Computed values

r2SCAN predicts that N interstitial at the perfect screw (0°) dislocation in Si in Fd$\bar{3}$m (Burgers vector 1/2⟨110⟩, line along ⟨110⟩, core structure: glide set, reconstructed with a double period, one defect per 15.4 Å of line) has a distance between N and its closest neighboring atom at the core, charge 0 of 1.73 Å, a Loewdin partial charge of the nitrogen atom at the dislocation core, for overall defect charge 0 of -0.91 e, a Hirshfeld moment on the N atom at the dislocation core (q = 0) of 0.04 Bohr magnetons, a distance of the lowest-energy site from the dislocation core centre, charge state 0 of 2.5 Å and an excess Voronoi volume of its most stable site in the clean dislocation core, for charge state 0 of 1.8 %.